O interstitial in amorphous In-Ga-Zn-O (In:Ga:Zn = 3:1:1), local structure when q = 0: peroxide unit, one O bound to Ga/In at 1.89/2.23 Å, the other to Zn/In at 2.03/2.24 Å
functional: HSE06 (relaxed in HSE06)
remark: a learned potential made the glass; not checked against measurements, and a related check on crystals missed; one site in one model
U_eff: -1.27 eV